Relaxed structures from a DFT study of these cases:
- an N vacancy with added F near the interface of SiO2 on GaN(1-100)
- an N vacancy near the interface of SiO2 on GaN(1-100)

They can include metastable forms and reference structures, such as a clean host or a free molecule. Learned potentials proposed many of the starting structures, and made any amorphous part.

A periodic cell (FGa80H4N79O70Si35, charge +1, net moment 1 μB), relaxed in HSE06:
269
Lattice="12.7344 0 0 0 10.3688 0 -0.7418 0.9081 25.2844" pbc="T T T"
N 10.888 4.691 0.437
Ga 10.903 2.716 0.592
N 4.57 4.831 0.628
Ga 10.931 7.923 0.643
Ga 1.392 8.037 0.61
N 10.854 9.876 0.633
N 1.464 10.027 0.601
Ga 1.402 2.788 0.677
N 7.709 4.602 0.706
N 1.392 4.74 0.669
Ga 7.739 8.009 0.683
Ga 4.593 2.874 0.795
Ga 4.549 8.053 0.794
N 4.621 10.007 0.819
Ga 7.732 2.688 0.934
N 7.697 9.977 0.896
Ga 12.519 0.231 1.482
Ga 9.332 5.356 1.546
Ga 12.481 5.417 1.469
N 12.511 2.18 1.57
Ga 6.166 5.421 1.645
Ga 2.966 5.474 1.587
N 9.341 7.303 1.62
N 12.546 7.369 1.585
Ga 9.348 0.203 1.705
Ga 2.987 0.278 1.681
N 9.403 2.147 1.722
N 2.981 2.228 1.676
N 2.921 7.415 1.67
N 6.159 7.364 1.673
Ga 6.148 0.262 1.821
N 6.112 2.2 1.826
Ga 12.511 2.819 3.404
N 2.971 4.808 3.432
N 9.346 4.77 3.42
N 12.505 4.782 3.35
Ga 9.349 7.968 3.449
Ga 12.529 8.004 3.411
N 12.527 9.969 3.366
Ga 9.371 2.818 3.51
Ga 2.968 2.852 3.49
N 6.152 4.799 3.49
Ga 2.944 8.023 3.49
Ga 6.16 7.997 3.502
N 9.351 9.925 3.513
N 2.967 9.98 3.492
Ga 6.15 2.85 3.594
N 6.149 9.946 3.598
Ga 1.352 5.428 4.327
Ga 10.944 5.417 4.334
Ga 1.353 0.249 4.351
Ga 4.543 0.248 4.438
Ga 7.77 0.227 4.432
Ga 10.961 0.222 4.36
N 1.357 2.205 4.371
N 4.538 2.203 4.449
N 7.775 2.187 4.441
N 10.962 2.179 4.404
Ga 4.548 5.441 4.389
Ga 7.767 5.42 4.38
N 1.355 7.379 4.399
N 4.545 7.386 4.41
N 7.761 7.364 4.407
N 10.955 7.367 4.377
Ga 1.365 2.839 6.201
Ga 10.941 2.833 6.22
N 1.364 4.795 6.189
N 4.562 4.799 6.236
N 7.762 4.789 6.231
N 10.937 4.789 6.197
Ga 1.372 8.021 6.223
Ga 4.557 8.021 6.238
Ga 7.753 8.014 6.231
Ga 10.952 8.012 6.207
N 1.369 9.977 6.199
N 10.948 9.966 6.21
Ga 4.556 2.846 6.257
Ga 7.766 2.835 6.255
N 4.551 9.972 6.26
N 7.758 9.965 6.262
N 2.952 2.203 7.135
N 12.52 2.197 7.147
Ga 2.953 5.435 7.121
Ga 6.167 5.433 7.142
Ga 9.357 5.424 7.139
Ga 12.518 5.432 7.128
N 9.359 7.376 7.133
Ga -0.207 10.611 7.126
Ga 2.953 10.618 7.13
Ga 6.152 10.614 7.142
Ga 9.359 10.614 7.13
N 6.164 2.203 7.159
N 9.358 2.2 7.176
N -0.202 7.383 7.178
N 2.961 7.387 7.165
N 6.152 7.384 7.162
Ga 2.971 2.848 8.948
Ga 9.345 8.029 8.939
Ga 9.339 2.848 9.003
Ga -0.22 2.85 8.959
Ga 6.169 2.853 8.979
N -0.221 4.804 8.988
N 2.956 4.802 8.968
N 6.175 4.807 8.995
N 9.357 4.796 8.998
Ga -0.181 8.024 9.01
Ga 2.984 8.037 8.993
Ga 6.148 8.027 8.991
N -0.209 9.973 8.971
N 2.962 9.981 8.964
N 6.148 9.977 8.972
N 9.347 9.983 8.972
N 1.373 2.195 9.844
N 4.57 2.201 9.861
N 7.745 2.227 9.949
N 10.937 2.22 9.929
Ga 7.774 5.422 9.93
Ga 10.933 5.413 9.942
Ga 1.371 5.451 9.89
Ga 4.558 5.452 9.866
N 7.771 7.377 9.868
N 10.936 7.369 9.899
Ga 1.383 10.605 9.879
Ga 4.553 10.61 9.882
Ga 7.734 10.639 9.857
Ga 10.94 10.639 9.856
N 1.422 7.396 9.986
N 4.551 7.403 9.961
Ga 1.398 2.826 11.631
Ga 10.861 8.1 11.644
Ga 4.567 2.865 11.656
N 1.361 4.827 11.724
N 4.554 4.823 11.679
Ga 7.768 8.052 11.65
N 1.405 9.971 11.711
N 4.533 9.975 11.704
N 7.714 9.994 11.663
N 10.913 10.005 11.69
Ga 10.939 2.81 11.77
Ga 7.716 2.864 11.801
N 7.805 4.809 11.805
N 10.911 4.793 11.819
Ga 4.572 8.042 11.816
Ga 1.465 8.06 11.847
N 2.974 2.238 12.52
N -0.152 2.087 12.617
N 9.333 2.173 12.645
Ga 6.147 5.399 12.64
N 6.238 7.353 12.596
Ga -0.205 10.473 12.641
Ga 6.125 10.572 12.649
Ga 9.291 10.619 12.583
N 6.105 2.168 12.719
Ga 2.989 5.424 12.674
N 9.365 7.458 12.694
Ga 2.979 10.628 12.7
Ga -0.204 5.083 12.775
Ga 9.349 5.459 12.847
N 3.062 7.389 13.076
H 9.356 2.441 13.628
F 12.263 6.822 13.721
O -0.257 9.33 14.108
Si 2.918 2.86 14.168
O 2.836 4.446 14.165
O 5.993 4.446 14.172
Si 6.307 7.989 14.239
O 6.048 9.56 14.165
O 9.138 9.822 14.181
H 2.859 10.26 14.17
Si 0.075 2.606 14.28
Si 5.787 2.874 14.328
O -0.203 4.177 14.32
Si 9.151 8.236 14.297
O 9.495 5.12 14.631
O 1.568 2.214 14.785
O 4.308 2.38 14.814
O 5.138 7.093 14.908
Si 3.571 7.535 14.89
O 7.76 7.635 14.874
Si 11.978 8.04 14.863
O 11.743 1.716 15.092
O 10.428 7.85 15.19
O 6.726 2.23 15.431
O 3.68 8.967 15.678
O 2.737 6.541 15.853
O 0.027 7.45 16.084
Si 9.433 4.706 16.19
O 10.401 3.442 16.451
Si 11.379 2.202 16.597
O 7.965 4.178 16.58
Si 7.293 2.75 16.852
O 8.224 1.494 17.178
O 0.021 2.664 17.283
O 9.816 5.802 17.317
Si 3.891 9.211 17.29
O 10.749 0.977 17.419
Si 2.767 6.477 17.5
O 2.768 10.326 17.634
Si 0.078 7.676 17.692
O 0.338 9.265 17.79
O 3.656 7.747 17.945
O 5.266 9.676 18.023
O 6.285 3.01 18.065
O 3.421 5.138 18.109
O 1.279 6.68 18.107
Si 9.337 1.037 18.212
O 11.476 7.351 18.493
Si 1.48 10.081 18.578
Si 10.125 6.5 18.741
Si 0.439 2.568 18.842
O 9.014 9.959 18.759
O 1.598 3.611 19.086
O 0.934 1.08 19.179
O 8.883 7.439 19.168
O 4.111 2.833 19.322
Si 3.095 4.08 19.306
O 9.413 2.18 19.352
Si 5.697 2.594 19.504
Si 5.636 9.884 19.619
O 1.915 9.076 19.727
O 6.035 1.061 19.823
O 11.925 2.958 19.76
Si 8.545 8.866 19.836
O 10.419 5.538 20.018
O 6.939 9.006 20.05
Si 10.603 2.351 20.44
O 4.353 9.604 20.584
O 6.316 3.442 20.74
O 3.168 4.716 20.775
O 10.951 0.864 20.924
O 3.351 7.266 20.919
Si 2.966 8.809 20.898
O 8.165 5.26 21.214
O 5.505 5.863 21.237
O 9.444 9.077 21.183
Si 9.756 4.999 21.396
O 10.082 3.416 21.526
Si 3.907 5.912 21.525
Si 6.667 4.781 21.567
O 12.074 8.954 21.788
Si 10.732 9.881 21.779
O 2.08 9.14 22.192
O 10.351 5.685 22.766
Si 0.588 9.268 22.81
O 3.497 5.795 23.098
O 0.311 10.852 23.129
O 6.648 4.67 23.189
O 10.517 10.417 23.281
O 2.628 0.897 23.843
O 8.211 11.031 23.82
O 8.268 6.574 23.949
O 5.428 11.069 23.885
Si 9.871 6.436 24.126
O 5.63 6.828 24.154
O 0.544 8.407 24.168
Si 9.745 1.022 24.273
Si 1.094 1.281 24.261
Si 6.887 5.847 24.262
O 10.091 2.583 24.369
O 0.779 2.84 24.364
Si 4.038 6.618 24.367
O 10.431 7.899 24.371
Si 6.862 1.161 24.538
Si 4.032 1.3 24.495
O 4.082 2.892 24.542
O 3.468 8.091 24.521
H 7.059 8.724 24.454
O 6.965 2.731 24.659
H 0.679 5.99 24.99

A periodic cell (FGa80H4N79O70Si35), relaxed in HSE06:
269
Lattice="12.7344 0 0 0 10.3688 0 -0.7418 0.9081 25.2844" pbc="T T T"
N 10.882 4.697 0.427
Ga 10.897 2.722 0.587
N 4.566 4.839 0.632
Ga 10.923 7.927 0.635
Ga 1.386 8.042 0.613
N 10.848 9.881 0.625
N 1.462 10.032 0.595
Ga 1.396 2.794 0.672
N 7.702 4.607 0.701
N 1.387 4.747 0.663
Ga 7.73 8.015 0.672
Ga 4.588 2.883 0.794
Ga 4.544 8.062 0.795
N 4.617 10.016 0.811
Ga 7.726 2.693 0.928
N 7.691 9.983 0.885
Ga 12.513 0.236 1.478
Ga 9.325 5.361 1.541
Ga 12.475 5.421 1.465
N 12.505 2.186 1.56
Ga 6.162 5.428 1.648
Ga 2.959 5.48 1.588
N 9.329 7.308 1.604
N 12.537 7.373 1.575
Ga 9.341 0.208 1.698
Ga 2.984 0.285 1.678
N 2.975 2.235 1.668
N 9.396 2.152 1.713
N 2.917 7.422 1.664
N 6.154 7.371 1.666
Ga 6.143 0.268 1.817
N 6.107 2.206 1.819
N 12.495 4.785 3.34
Ga 12.502 2.823 3.399
N 2.964 4.811 3.425
N 9.333 4.773 3.409
Ga 9.331 7.971 3.437
Ga 12.519 8.007 3.404
N 12.518 9.972 3.355
Ga 9.36 2.821 3.505
Ga 2.96 2.856 3.488
N 6.143 4.802 3.485
Ga 2.938 8.027 3.486
Ga 6.15 8.001 3.499
N 9.338 9.929 3.5
N 2.961 9.985 3.482
Ga 6.142 2.853 3.592
N 6.139 9.95 3.587
Ga 1.345 0.251 4.345
Ga 1.344 5.43 4.323
Ga 10.932 5.419 4.327
N 10.936 7.368 4.347
Ga 7.758 0.229 4.431
Ga 10.948 0.226 4.35
Ga 4.535 0.251 4.438
N 1.349 2.207 4.359
N 4.53 2.205 4.441
N 7.765 2.189 4.433
N 10.951 2.182 4.39
Ga 4.54 5.444 4.391
Ga 7.756 5.423 4.382
N 1.348 7.381 4.379
N 4.538 7.389 4.402
N 7.747 7.367 4.397
Ga 1.357 2.839 6.196
Ga 10.926 2.833 6.213
N 1.358 4.794 6.175
N 4.553 4.798 6.228
N 7.746 4.787 6.223
N 10.919 4.787 6.18
Ga 1.368 8.02 6.208
Ga 4.547 8.02 6.24
Ga 7.731 8.013 6.231
Ga 10.92 8.011 6.179
N 1.36 9.977 6.184
N 10.929 9.967 6.189
Ga 4.547 2.845 6.257
Ga 7.752 2.835 6.256
N 4.542 9.971 6.25
N 7.739 9.965 6.251
N 2.943 2.2 7.125
N 12.508 2.198 7.126
Ga 2.945 5.437 7.122
Ga 9.341 5.425 7.137
Ga 12.504 5.425 7.112
N 9.335 7.375 7.109
N 12.508 7.374 7.102
Ga 2.944 10.614 7.13
Ga 9.342 10.611 7.124
Ga 12.511 10.613 7.106
N 6.152 2.199 7.155
N 9.345 2.198 7.162
Ga 6.153 5.431 7.15
N 2.954 7.388 7.151
N 6.136 7.382 7.166
Ga 6.138 10.608 7.151
Ga -0.236 2.848 8.948
Ga 2.964 2.841 8.946
Ga -0.236 8.013 8.918
Ga 9.323 8.024 8.934
N -0.229 9.97 8.932
Ga 6.155 2.844 8.985
Ga 9.325 2.841 9
N -0.236 4.796 8.963
N 2.951 4.795 8.957
N 6.16 4.798 8.993
N 9.34 4.788 8.985
Ga 2.969 8.031 9.002
Ga 6.122 8.015 9.018
N 2.953 9.978 8.955
N 6.132 9.967 8.973
N 9.326 9.982 8.952
N 1.359 2.199 9.827
N 10.901 7.37 9.827
Ga 10.924 10.626 9.846
N 4.558 2.183 9.858
N 7.733 2.217 9.943
N 10.925 2.217 9.91
Ga 1.359 5.447 9.873
Ga 4.543 5.443 9.885
Ga 7.762 5.414 9.933
Ga 10.922 5.428 9.921
N 1.371 7.384 9.86
N 7.754 7.366 9.865
Ga 1.364 10.608 9.856
Ga 4.538 10.588 9.902
Ga 7.723 10.625 9.861
N 4.527 7.393 9.988
Ga 1.399 2.837 11.621
Ga 11.056 8.041 11.646
Ga 0.92 8.066 11.632
Ga 4.551 2.843 11.662
N 1.38 4.842 11.713
N 4.554 4.797 11.685
Ga 7.809 8.03 11.66
N 1.354 9.949 11.661
N 4.525 9.943 11.718
N 7.715 9.976 11.661
N 10.909 9.999 11.657
Ga 7.711 2.849 11.803
Ga 10.935 2.818 11.754
N 7.807 4.795 11.803
N 10.923 4.8 11.802
Ga 4.542 8.002 11.893
N 2.955 2.186 12.503
N -0.162 2.101 12.596
N 9.334 2.16 12.627
Ga 6.147 5.389 12.647
N 6.28 7.336 12.625
Ga -0.23 10.499 12.618
Ga 9.31 10.594 12.556
N 6.101 2.143 12.716
Ga 3.005 5.454 12.721
N 9.44 7.447 12.652
Ga 2.927 10.541 12.678
Ga 6.121 10.54 12.653
Ga -0.187 5.131 12.758
Ga 9.363 5.464 12.829
N 3.236 7.317 13.215
H 9.361 2.426 13.611
F -0.196 6.771 13.905
Si 2.899 2.812 14.146
O -0.238 9.379 14.104
O 2.809 4.393 14.158
O 5.974 4.418 14.172
O 6.125 9.545 14.18
O 9.244 9.802 14.165
H 2.8 10.217 14.159
Si 0.063 2.615 14.255
Si 5.769 2.847 14.32
O -0.212 4.183 14.29
Si 6.398 7.973 14.269
Si 9.258 8.213 14.255
O 9.485 5.076 14.616
O 1.541 2.184 14.771
O 4.292 2.338 14.798
Si 3.706 7.476 14.935
O 7.873 7.631 14.862
Si 12.088 8.065 14.865
O 11.719 1.75 15.083
O 5.297 7.099 15.058
O 10.536 7.786 15.133
O 6.704 2.216 15.44
O 3.752 8.94 15.705
O 2.852 6.506 15.926
Si 9.425 4.706 16.181
O 0.128 7.626 16.154
O 10.417 3.472 16.5
Si 11.39 2.223 16.594
O 7.964 4.163 16.587
Si 7.281 2.74 16.849
O 8.223 1.491 17.182
O 0.042 2.66 17.282
O 9.785 5.824 17.3
Si 3.909 9.224 17.302
O 10.761 0.996 17.415
Si 2.815 6.508 17.559
O 2.748 10.321 17.602
Si 0.108 7.732 17.761
O 3.688 7.785 18.015
O 0.289 9.32 17.976
O 6.274 2.987 18.07
O 5.256 9.728 18.072
Si 9.35 1.042 18.201
O 3.471 5.184 18.203
O 1.319 6.734 18.156
O 11.492 7.319 18.495
Si 1.511 10.134 18.623
Si 10.125 6.495 18.726
O 9.046 9.958 18.748
Si 0.457 2.609 18.84
O 1.585 3.691 19.081
O 1.019 1.157 19.218
O 8.897 7.443 19.175
O 4.092 2.824 19.332
Si 3.098 4.091 19.341
O 9.416 2.172 19.358
Si 5.683 2.594 19.512
O 11.927 2.975 19.75
Si 5.652 9.893 19.66
Si 8.572 8.875 19.83
O 1.994 9.161 19.775
O 6.028 1.074 19.882
O 10.405 5.523 20.002
O 6.971 9.024 20.057
Si 10.613 2.357 20.433
O 6.296 3.466 20.734
O 4.42 9.564 20.676
O 3.176 4.674 20.836
O 10.983 0.877 20.924
O 3.316 7.244 20.925
Si 3.006 8.807 20.943
O 8.158 5.263 21.216
O 9.47 9.09 21.177
O 5.496 5.884 21.251
Si 9.75 4.999 21.387
O 10.083 3.417 21.523
Si 3.897 5.906 21.545
Si 6.657 4.795 21.566
O 12.093 8.957 21.787
Si 10.755 9.892 21.775
O 2.103 9.118 22.233
O 10.344 5.691 22.756
Si 0.601 9.262 22.818
O 3.488 5.8 23.117
O 0.32 10.847 23.127
O 6.638 4.676 23.188
O 10.523 10.428 23.275
O 2.628 0.915 23.835
O 8.21 11.036 23.81
O 8.26 6.578 23.941
O 5.425 11.082 23.876
Si 9.864 6.441 24.117
O 5.625 6.837 24.152
O 0.533 8.401 24.175
Si 9.743 1.028 24.266
Si 1.093 1.286 24.258
Si 6.88 5.853 24.26
O 10.087 2.589 24.362
O 0.77 2.845 24.357
Si 4.035 6.628 24.378
O 10.421 7.905 24.359
H 7.045 8.738 24.441
Si 6.861 1.167 24.529
Si 4.031 1.313 24.491
O 4.084 2.904 24.539
O 3.469 8.102 24.521
O 6.969 2.737 24.651
H 0.676 6 24.986
